{"formula": "hexagonal BiCaBa", "sg": "P6_3/mmc", "xc": "r2SCAN meta-GGA", "magnetic moment [μ_B/atom]": 0.09}
{"formula": "monoclinic NbTaO5", "sg": "Cc", "xc": "r²SCAN+rVV10", "density [g/cm^3]": 7.08, "decomposition energy ΔEd (compound minus competing phases) [meV per atom]": 0, "E_coh [eV per atom]": 7.23}